| compound | symmetry | system | method | remark | result | experimental value |
|---|---|---|---|---|---|---|
| NaSSeY(11-20) surface | R3m, No. 160 | d<sub>slab</sub> = 8.0 Å | vdW-DF3-opt2 | doubtful: it includes the strain energy of another functional's geometry | surface formation energy 0.9 J/m² | - |
| Al<sub>9</sub>BaFe<sub>2</sub> | P6/mmm, No. 191 | Pt atom occupying a Fe lattice site, 1 out of 4 | SG4 | - | near-Fermi-level density of states (DOS, window half-width ≈ 0.4 eV) 0.418 states/eV per atom | - |
| AuCo<sub>2</sub>Si<sub>4</sub> | R-3m, No. 166 | Ga atom occupying a Si lattice site (10-fold site), 1 out of 16 | MS2 | doubtful: it includes the strain energy of another functional's geometry | ΔE<sub>sub</sub> 0.4 eV | - |
| Cr<sub>2</sub>GeMnS<sub>6</sub> | R3, No. 146 | Se atom occupying a S lattice site (site 2 of 2), 1 out of 18 | r2SCAN | - | near-Fermi-level density of states (DOS, window half-width ≈ 0.4 eV) 0.219 states/eV per atom; spin polarization near the Fermi level 40.97 %; total magnetic moment per cell 32.94 μ_B; max. atomic spin moment m<sub>s</sub> 4.347 μ_B | - |
| As<sub>3</sub>Ga<sub>2</sub>In | C2, No. 5 | - | HSE06 | - | shortest nearest-neighbor distance 2.456 Å | - |
| AsIn<sub>2</sub>P(1 1 0) surface | P4/mmm, No. 123 | d<sub>slab</sub> = 13.9 Å | HSE06 | - | calculated electronic band gap 0.0 eV | - |
| GaLa<sub>2</sub>Ni<sub>2</sub> | Cmmm, No. 65 | - | PET-OMat-S (machine-learned potential) | - | formation energy -0.5 eV per atom | - |
| MgO<sub>6</sub>Zn<sub>5</sub> | P-4m2, No. 115 | neutral Mg vacancy, 48-atom host supercell, chemical potentials taken from the elemental phases | MACE-MPA-0 (machine-learned potential) | - | formation enthalpy 6.5 eV | - |
| LaSbO4 | C2/c | P substituting for O (4-fold site), 1 in 16 | LDA | - | total magnetic moment per cell 0.956 μ_B; max. atomic spin moment m<sub>s</sub> 0.275 μ_B | - |
| Ga-III(0 0 1) surface | - | d<sub>slab</sub> = 11.2 Å | PET-MAD-S 1.6 (machine-learned potential) | - | surface formation energy 0.4 J/m² | Ga (Cmce): mean surface energy = 0.77 J/m² (293 K) |
| CuLuSi(11-20) surface | P6<sub>3</sub>/mmc, No. 194 | d<sub>slab</sub> = 4.1 Å | N12 | - | ionization energy 3.8 eV | - |
| Al<sub>8</sub>RhRu<sub>3</sub> | C2/m, No. 12 | - | PBEsol | - | near-Fermi-level density of states (DOS, window half-width ≈ 0.4 eV) 0.345 states/eV per atom | - |
| As<sub>2</sub>Ta(0 0 1) surface | I4/mmm, No. 139 | d<sub>slab</sub> = 8.5 Å | optB88-vdW | - | near-Fermi-level density of states (DOS, window half-width ≈ 0.2 eV) 0.524 states/eV per atom | - |
| Sc3CP | Cmcm | - | PBEsol | - | compression modulus 116 GPa | - |
| Ru2NiAgAl6 | C2 | Si substituting for Al (site 4 of 6), 1 in 18 | BEEF-vdW | - | near-Fermi-level density of states (DOS, window half-width ≈ 0.4 eV) 0.302 states/eV per atom | - |
| Al<sub>2</sub>GeMn(0 0 1) surface | Cmcm, No. 63 | d<sub>slab</sub> = 11.8 Å | PBEsol+DMFT | - | largest persistent d-electron local moment in the paramagnet 0.728 μ_B; largest instantaneous d-shell magnetic moment 2.042 μ_B; quasiparticle mass enhancement 1.927 | - |
| ClS<sub>3</sub>Se<sub>8</sub>Zr<sub>6</sub> | - | two-dimensional crystal, close dopant pair | MACE-MPA-0 (machine-learned potential) | - | energy of the pair relative to the two isolated defects 0.189 eV | - |
| K<sub>2</sub>NaO<sub>4</sub>Sb(1 0 0) surface | I-4, No. 82 | d<sub>slab</sub> = 15.3 Å | r2SCAN | - | EA 3.3 eV | - |
| CdS<sub>2</sub>Zn(1 1 0) surface | Pmn2<sub>1</sub>, No. 31 | d<sub>slab</sub> = 10.2 Å | HSE06 | - | mean nearest-neighbour (NN) spacing 2.345 Å; slab thickness between the outermost nuclei 8.546 Å; shortest nearest-neighbor distance 2.218 Å | - |
| B<sub>2</sub>MgS<sub>4</sub> | I4/m, No. 87 | - | r2SCAN+D3(BJ)-ATM | - | m<sub>e</sub>* 0.58 m_e | - |
| LaMgSn(1 0 0) surface | I4/mmm, No. 139 | d<sub>slab</sub> = 6.8 Å | SOGGA | doubtful | near-Fermi-level density of states (DOS, window half-width ≈ 0.2 eV) 0.965 states/eV per atom | - |
| GaPtTi(11-20) surface | P6<sub>3</sub>/mmc, No. 194 | d<sub>slab</sub> = 8.7 Å | TM | - | near-Fermi-level density of states (DOS, window half-width ≈ 0.2 eV) 0.834 states/eV per atom | - |
| MgNiN | P4/mmm | (110) surface, 6.6 Å film | HSE06 | - | calculated electronic band gap 0.0 eV | - |
| Sc2Pt2Ga | Immm | Si substituting for Ga, 1 in 6 | r2SCAN | - | cell parameter a 4.224 Å; length of lattice vector b 5.475 Å; c lattice constant 7.819 Å; mean distance between the dopant and its 4 nearest neighbours 2.518 Å; relative change in mean atomic volume -0.389 % | - |